DFT results

When Mg4Mn3RuAl4 in Immm is calculated with GGA-PBEsol, the MgRuAl–MgMnAl mixing energy (Pmmm endmembers as reference) is -13.01 meV atom⁻¹, the Poisson's ratio from the Hill-averaged bulk and shear moduli is 0.228, the polycrystalline P-wave velocity is 6.206 km s⁻¹, the polycrystalline transverse sound velocity is 3.683 km s⁻¹ and the elastic Debye temperature θD is 462.4 K.